Simulation summary

ZrSrO2 (space group R3m, No. 160) by DFT-PBEsol (remark: doubtful: the gap is so narrow that the bands may be inverted) -> hole eff. mass (directional harmonic avg.) 1.325 m_e